DFT results

Rb12IClBr10 (#12), at p = 4.5 GPa | DFT-PBEsol (remark: doubtful) | hole effective mass (harmonic mean over directions) 0.979 m_e
Cu (I4/mmm), at 9 GPa | DFT (LDA) | average DOS within approximately ±0.2 eV of the Fermi level 0.284 states/eV per atom | Fermi-surface average of v_F 11.39 10⁵ m/s | H − H_hcp 30.24 meV atom⁻¹
Cs3Cl2Br (#71) | WC | CBM effective mass 0.38 m_e
PtNi3AuZn3 (#115), biaxially strained by +1.6% in the (100) plane | DFT-PBEsol (remark: doubtful: the average over energy may be far from the value at the Fermi level itself, and can even change the other way) | average DOS within approximately ±0.2 eV of the Fermi level 0.679 states/eV per atom